Simulation summary

hydroxylated m-HfO2(001) (7.6 bridging OH/nm²) after adsorption of 3.8 HCl/nm², surface unit cell of 1.05 nm² | RPBE//r2SCAN+rVV10 | modification-induced vacuum level shift, measured against the potential deep inside the slab 1.22 eV
H/Si(100), coverage 6.8 H nm⁻², adsorbed on the clean p(2×2) buckled-dimer reconstruction, surface unit cell of 1.18 nm² | rev-vdW-DF2//r2SCAN+rVV10 (remark: r2SCAN+rVV10 missed its lab check on level shifts) | modification-induced vacuum level shift, measured against the potential deep inside the slab -0.32 eV